Computed values

compound  symmetry  case  theory  result
In3Cu2Co2Sb3  P3m1, #156  Ga-on-Co substitution (next to 1 Cu, 1 In and 6 Sb), on 1 of 6 sublattice sites  vdW-DF-cx  density of states within about 0.4 eV of the Fermi energy 0.507 states/eV per atom
Ta3Nb3Pt2  R32  (10-10) surface, 8.4 Å film  HSE03  density of states within about 0.2 eV of the Fermi energy 0.831 states/eV per atom
SiN2  Pa-3, #205  W-on-Si substitution, on 1 of 16 sublattice sites  AM05  total spin magnetic moment of the cell 1.998 μ_B; largest atomic spin magnetic moment 1.456 μ_B
K2Sc2As2O  I4/mmm, #139  neutral O-site vacancy, 35-site supercell, all Δμ = 0 relative to the elemental phases  r²SCAN+rVV10  defect formation enthalpy ΔHf 6.84 eV